DFT results

formula & space group & functional & V/N [Å³ per atom] \\
\hline
Y6MgFe2 & Immm & r2SCAN & 26.9 \\
monoclinic NbOIBr2 & C2 & r2SCAN+rVV10 & 27.7 \\
orthorhombic CuGa6 & Cmcm & r2SCAN & 17.1 \\
C11H12O6 & P-1 & r2SCAN+rVV10 & 8.7 \\
trigonal Y3GeS2 & P-3m1 & r2SCAN & 22.9 \\
monoclinic PaBr5 & P21/c & r2SCAN+rVV10 & 35.1 \\
orthorhombic LaPt & Pnma & r2SCAN & 25.3 \\
orthorhombic Co2Rh3Pt3 & Pmmm & r2SCAN & 13.9 \\
triclinic V4OF11 & P-1 & r2SCAN+U & 12.5 \\
C20H24Mo2N2O8 & P-1 & r2SCAN+rVV10 & 9.6 \\
cubic Y12Ru6Bi & Im-3 & r2SCAN & 25.5 \\
monoclinic Zr2Cr4Fe3C3 & C2/c & r2SCAN & 11.9 \\